Crystal & Symmetry & System & Functional & Remark & Result \\
\hline
AuF2 & Cmce & - & optB88-vdW & doubtful: the cell isn't fully relaxed & atomic volume 16 Å^3/atom \\
Mg₃Y₃Ir₂Au & - & (10-10) surface slab, about 13 Å thick (on the ordered crystal's own axes), with La for the outermost Y & HSE12s & - & calculated band-gap energy 0.0 eV \\
orthorhombic TaVGe(010) slab & No. 62 & 3.4 Å film & HISS & - & calculated band-gap energy 0.0 eV \\
monoclinic Ni₃AgCu₂Sn₂ & No. 6 & - & DFT (PBEsol) & - & a-axis length 4.784 Å; b lattice parameter 4.310 Å; lattice constant c 5.333 Å; crystal density 9.794 g/cm^3; mean NN distance 2.590 Å; mean Cu–neighbor distance (12 nearest neighbors) 2.689 Å \\
orthorhombic MnSbS₂Cl & No. 62 & - & DFT-LDA & not the ground state & largest local spin magnetic moment μ_spin 4.708 μB \\
Mo3N2 & R-3m & P substituting for N, 1 in 14 & r2SCAN meta-GGA & - & a-axis length 2.878 Å; lattice constant c 24.01 Å; average distance from the dopant site to its 6 nearest neighbors 2.321 Å; atomic volume change ΔΩ/Ω0 2.478 % \\
rhombohedral bismuth ferrite & - & - & r²SCAN+rVV10 & - & calculated maximum gap around the Fermi energy 1.890 eV; calculated energy separation between the highest filled and lowest empty states 1.890 eV \\
Bi2Pd & Pa-3 & neutral Pd-on-Bi antisite, 24-atom cell & HSE06 hybrid DFT & - & D(E) averaged from about 0.4 eV below to about 0.4 eV above EF 0.418 states/eV per atom \\
trigonal LiLuTe₂(11-20) slab & No. 164 & 8.4 Å film & TASK & - & calculated minimum direct energy gap 2.848 eV \\
tetragonal Ti₄MoCo₃ & No. 123 & - & r2SCAN meta-GGA & - & a-axis length 3.035 Å; lattice constant c 11.81 Å; crystal density 7.085 g/cm^3; mean NN distance 2.585 Å; min. internuclear distance 2.535 Å \\
ZrRu₂Si₂ & - & (100) surface slab, about 8 Å thick (on the ordered crystal's own axes), with Pd for the outermost Ru & HSE06 hybrid DFT & - & calculated band-gap energy 0.0 eV \\
paramontroseite vanadium dioxide(100) slab & - & 4.6 Å film & DFT (PBEsol) & - & magnetization M 0.3 μB/atom \\
tetragonal Ti₃Ru₂(110) slab & No. 123 & 6.5 Å film & MACE-MPA-0 (machine-learned potential) & - & surface energy per unit area 2.2 J m-2 \\
tetragonal Ti₂TaBi & No. 123 & - & HISS & - & D(E) averaged from about 0.2 eV below to about 0.2 eV above EF 0.660 states/eV per atom; average Fermi velocity 3.921 10⁵ m/s \\
tetragonal LaScPd₂(110) slab & No. 123 & 9.5 Å film & DFT-LDA & - & workfunction 3.2 eV \\
Hf8InGaC4Te2 & Imm2 & - & r2SCAN meta-GGA & - & atomic volume 17 Å^3/atom \\
tetragonal NaBaAgSnSe₄(100) slab & No. 82 & 7.4 Å film & optB88-vdW & - & conduction band minimum below the vacuum level 4.0 eV \\
tetragonal Ta₅Mo₄(110) slab & No. 139 & 6.8 Å film & r2SCAN meta-GGA & - & D(E) averaged from about 0.2 eV below to about 0.2 eV above EF 0.878 states/eV per atom \\
cubic Ti₄Rh₄AsP₃ & No. 215 & - & DFT (PBEsol) & doubtful & ε∞ (isotropic average) 17.80; orientationally averaged refractive index in the long-wavelength limit 4.219 \\
AgCu9 & C2/m & (100) surface, 16.2 Å film & r2SCAN meta-GGA & - & D(E) averaged from about 0.2 eV below to about 0.2 eV above EF 0.254 states/eV per atom \\
monoclinic Mo₂Sb₃(100) slab & No. 12 & 17.8 Å film & r²SCAN+SOC & doubtful: it includes the strain energy of another functional's geometry & surface energy per unit area 0.6 J m-2 \\
monoclinic Sr₂Pt₄Si₃ & No. 5 & neutral Pt on the Si site (5-fold site), 36-atom cell & HISS & - & D(E) averaged from about 0.4 eV below to about 0.4 eV above EF 0.372 states/eV per atom \\
Y8Sb3Te4 & C2/m & Nb substituting for Sb (site 1 of 2), 1 in 6 & r2SCAN meta-GGA & - & a-axis length 12.17 Å; b lattice parameter 12.27 Å; lattice constant c 8.680 Å; average distance from the dopant site to its 6 nearest neighbors 3.023 Å; atomic volume change ΔΩ/Ω0 -0.805 % \\
tetragonal SrTiNiAs₂(100) slab & No. 119 & 3.9 Å film & HSEsol & - & E_vac − E_VBM 4.4 eV \\